{"compound": "ZrS2 monolayer on a polar single-layer CuInP2Se6 substrate", "system": "ZrS2 on the polar layer's Cu-free face, √3×√3 on 1×1 cells twisted by 30°, polar layer strained to fit with its dipole pointing away from the interface", "method": "rev-vdW-DF2 with spin-orbit coupling", "remark": "not checked against measurements", "VB offset (positive when the ZrS2 edge lies above the polar layer's) [eV]": -0.745, "ZrS2 VB edge position relative to E_vac below the polar layer [eV]": -6.113, "CBO (ZrS2 CBM minus polar-layer CBM) [eV]": -0.594, "E_CB of ZrS2 on the vacuum scale (zero in the vacuum beneath the polar layer) [eV]": -5.037}
{"compound": "GaS monolayer on a polar single-layer CuGaP2Se6 substrate", "system": "GaS on the polar layer's Cu-free face, √3×√3 on 1×1 cells twisted by 30°, polar layer strained to fit with its dipole pointing away from the interface", "method": "optB86b-vdW", "remark": "not checked against measurements; the polarity is only the starting one, as the polar layer doesn't keep both", "VB offset (positive when the GaS edge lies above the polar layer's) [eV]": -1.148, "GaS VB edge position relative to E_vac below the polar layer [eV]": -6.231}
{"compound": "monolayer PtS2 on a polar monolayer of CuGaP2Se6", "system": "√3×√3 on 1×1 cells, rotated by 30°, the polar layer strained to fit, the polar layer's dipole towards PtS2, which lies on its side with the Cu", "method": "HSE06 on r²SCAN+rVV10 geometries", "remark": "not checked against measurements; the polarity is only the starting one, as the polar layer doesn't keep both", "VB offset (positive when the PtS2 edge lies above the polar layer's) [eV]": -1.162, "PtS2 VB edge position relative to E_vac below the polar layer [eV]": -6.653, "CBO (PtS2 CBM minus polar-layer CBM) [eV]": -0.189, "E_CB of PtS2 on the vacuum scale (zero in the vacuum beneath the polar layer) [eV]": -4.091}
{"compound": "ML ZrS2/ML Al2Se3 vdW heterostructure (Al2Se3 in the polar α-In2Se3 phase)", "system": "1×1-on-1×1 heterostructure, misfit strain in the polar layer, its tetrahedral side in contact, its dipole directed toward ZrS2", "method": "optB86b-vdW", "remark": "not checked against measurements; rough, as the gap is nearly or fully closed", "VB offset (positive when the ZrS2 edge lies above the polar layer's) [eV]": -1.139, "ZrS2 VB edge position relative to E_vac below the polar layer [eV]": -7.444, "CBO (ZrS2 CBM minus polar-layer CBM) [eV]": -1.577, "E_CB of ZrS2 on the vacuum scale (zero in the vacuum beneath the polar layer) [eV]": -6.347}